{"compound": "Ta2V3Mo", "space_group": "R-3m", "system": "Nb substituting for V, 1 in 12", "method": "DFT-r2SCAN", "substitutional energy [eV]": 0.6}